| Compound | System | Method | Remark | log10 of the net rate per site in s⁻¹ at 150 °C, ignoring competing reactions | log10 of the net rate per site in s⁻¹ at 250 °C, ignoring competing reactions | log10 of the net rate per site in s⁻¹ at 350 °C, ignoring competing reactions | log10 of the net rate per site in s⁻¹ at 450 °C, ignoring competing reactions |
|---|---|---|---|---|---|---|---|
| methylated amorphous SiO2 (a model of SiOCH), with 2.8 Si-CH3 and 1.4 OH per nm² | reaction O-H* + TaCl5 → O-TaCl4* + HCl, 1.45 nm² cell, gas at 10 Pa | transition-state theory on HSE06-D3(BJ)//r2SCAN+rVV10 | r2SCAN+rVV10 missed its lab check on sticking probabilities; one patch of a glass that a learned potential made; the slab may have a lower form | 4.0 | 3.5 | 2.9 | 2.4 |